Simulation summary

| Compound | Symmetry | Theory | Energy difference ΔE with respect to the Ia-3 phase [meV atom⁻¹] |
|---|---|---|---|
| In2O3 | Pbcn | SevenNet-l3i5+D3(BJ) (machine-learned potential) | 31.26 |